Simulation summary

orthorhombic LaSbS$_3$ (space group Pnma) was studied in HSE06 hybrid DFT, where its computed band gap E$_g$ equals 1.79 eV.
Within r2SCAN+U, Ni10Co5O16 (space group R-3m) (remark: the magnetic order is undecided) is found to have a magnetization M of 0.03 μB/atom.
Within r2SCAN+rVV10, Cs2CdTe2 (space group Ibam) is found to have a magnetization M of 0.00 μB/atom.
Within r2SCAN meta-GGA, hexagonal MnCa$_3$N$_3$ (space group P6$_3$/m) is found to have a shear modulus G of 50 GPa and an E-modulus of 126 GPa.
Within DFT (PBEsol), orthorhombic RhNi$_2$Y$_3$Sb$_3$ (space group Imm2) is found to have a ΔH$_f$ of -0.94 eV atom⁻¹.
Within r2SCAN meta-GGA, ilmenite cadmium metastannate (space group R-3) is found to have a volume per atom of 13.0 Å³/atom.
Within DFT (PBEsol), rhombohedral GaScO$_3$ (space group R-3) is found to have a shear modulus G of 82 GPa and an E-modulus of 217 GPa.
cubic Ti$_4$Sr$_3$BaO$_{12}$ (space group Im-3m) was studied in r2SCAN+rVV10, where its crystal density equals 5.39 g/cm^3, its energy above the convex hull of competing phases equals 5 meV per atom and its cohesion energy equals 6.61 eV atom⁻¹.
Si4O7Te (space group P-62c) was studied in HSE06 hybrid DFT, where its computed band gap E$_g$ equals 3.73 eV.
Within RPBE, a (001) slab of orthorhombic Cu$_8$As$_3$Se (space group Pmma) (slab: large) is found to have a RPBE-calculated hydrogen adsorption energy ΔE_H* of 0.10 eV, a RPBE adsorption energy of CO of -0.41 eV and a ΔE(*H) − ΔE(*CO) (GGA-RPBE) of 0.51 eV.
LaBaNaSiO5 (space group Ima2) was studied in r2SCAN meta-GGA, where its crystal density equals 5.18 g/cm^3, its energy above the convex hull of competing phases equals 36 meV per atom and its cohesion energy equals 6.00 eV atom⁻¹.
Within r2SCAN+rVV10, cubic Be$_3$HgTe$_4$ (space group P-43m) is found to have a bulk modulus of 56 GPa.
tetragonal Sn$_8$PbZn$_{16}$Si$_7$P$_{32}$ (space group P-4) was studied in r2SCANh, where its volume per atom equals 20.9 Å³/atom.
Within r2SCAN meta-GGA, tetragonal TaMg$_2$LaN$_4$ (space group I-42m) is found to have a bulk modulus of 119 GPa.
tetragonal Co$_8$Ge (space group I4/mmm) was studied in RPBE (remark: on (301)), where its potential of zero charge (RPBE) equals -0.01 V and its double-layer capacitance (RPBE) equals 16.5 μF/cm².
Within r2SCAN+rVV10, monoclinic Ag$_3$SbSe$_2$S$_2$ (space group C2) is found to have a crystal density of 5.70 g/cm^3, an energy above the convex hull of competing phases of 42 meV per atom and a cohesion energy of 3.12 eV atom⁻¹.